Simulation summary

## step in which adsorbed NH₂ and adsorbed O react to give adsorbed NH and adsorbed OH on Mo(321)
rev-vdW-DF2 results
remark: this method missed its lab check
ETS − EIS, with the reactants adsorbed separately as the initial state: 1.07 eV

## In-Ga-Zn oxide (amorphous, 4:2:3 metal atomic ratio), O atom (bonded to 2 In, 1 Ga and 1 Zn; 2.70 Å from the defect) at interstitial H (charge -1; as H on metal; nearest metals Zn at 1.7 Å, In at 2.0 Å, Ga at 2.5 Å, Zn at 3.0 Å and In at 3.1 Å)
LAK on r²SCAN geometries results
remark: such values missed their lab check; a learned potential made the glass; usually not the lowest form at this charge; includes a lasting rearrangement of the glass
C_Q (e²qQ/h) of ¹⁷O: -2.60 MHz